Computed values

(110)-oriented melilite-type CoSr$_2$Ge$_2$O$_7$ surface, top layer Sr, then 2 O, from the bulk band edges by r2SCAN+U => ionization energy 4.44 eV
(11$\bar{1}$)-oriented Sn$_9$TiO$_{20}$ surface [C2/m], top layer 5 O, then TiSn$_4$, from the bulk band edges by DFT-r2SCAN => ionization energy 8.22 eV
(0001)-oriented GeSiO$_4$ surface [P3$_1$21], top layer O, then Ge, from the bulk band edges by DFT-r2SCAN => ionization energy 10.39 eV
(100)-oriented AuCuF$_4$ surface [P$\bar{1}$], top layer half a layer of Cu, then F, from the bulk band edges by DFT-HSE06 => ionization energy 7.94 eV
(001)-oriented C$_5$H$_{10}$ErNO$_8$ surface [P2$_1$], top layer HO (out of CHO), then H, C (out of CHO) and H, from the bulk band edges by r2SCAN+rVV10 (remark: 4f levels left out) => ionization energy 7.01 eV
(01$\bar{1}$1)-oriented TiHf$_2$Ba$_3$O$_9$ surface [P$\bar{3}$m1], top layer Ba$_3$O$_3$, then Hf$_2$TiO$_6$, from the bulk band edges by DFT-HSE06 => ionization energy 4.33 eV
(11$\bar{1}$)-oriented Rb$_2$GeS$_3$ surface [C2/m], top layer Rb, then S, from the bulk band edges by r2SCAN+rVV10 => ionization energy 4.81 eV
(001)-oriented α-FeP$_4$ surface, top layer 2 P, then Fe, from the bulk band edges by DFT-HSE06 => ionization energy 5.70 eV